DFT results

rhombohedral ThMo6Se3S5 in R3, rhombohedral by a fit to the RPA's screening (on r2SCAN's bands) -> range-separation parameter μ 1.38 Å⁻¹
Li4Sr2YAlSiN6 in Cm by a fit to the RPA's screening (on r2SCAN's bands) -> range-separation parameter μ 1.34 Å⁻¹
monticellite (CaMgSiO4) in Pnma, orthorhombic by a fit to the RPA's screening (on r2SCAN's bands) -> range-separation parameter μ 1.42 Å⁻¹
alpha-NaAlO2 in R-3m by a fit to the RPA's screening (on r2SCAN's bands) -> range-separation parameter μ 1.45 Å⁻¹
orthorhombic MgAl4As4Te in Pca2_1, orthorhombic by a fit to the RPA's screening (on r2SCAN's bands) -> range-separation parameter μ 1.15 Å⁻¹
ZnBeO2 in Pna21 by a fit to the RPA's screening (on r2SCAN's bands) -> range-separation parameter μ 1.49 Å⁻¹
orthorhombic Ba2LuH3O2 in Cccm, orthorhombic by a fit to the RPA's screening (on r2SCAN's bands) -> range-separation parameter μ 1.30 Å⁻¹
rhombohedral Sc2Te3 in R-3m, rhombohedral by a fit to the RPA's screening (on r2SCAN's bands) -> range-separation parameter μ 1.21 Å⁻¹
RbAg2TaSe4 in I222 by a fit to the RPA's screening (on r2SCAN's bands) -> range-separation parameter μ 1.19 Å⁻¹
BiCuO2 in C2/c by a fit to the RPA's screening (on r2SCAN's bands) -> range-separation parameter μ 1.24 Å⁻¹
orthorhombic BaSrAg4Si2S8 in P222, orthorhombic by a fit to the RPA's screening (on r2SCAN's bands) -> range-separation parameter μ 1.29 Å⁻¹
tetragonal MgZn3Te4 in I-42m, tetragonal by a fit to the RPA's screening (on r2SCAN's bands) -> range-separation parameter μ 1.14 Å⁻¹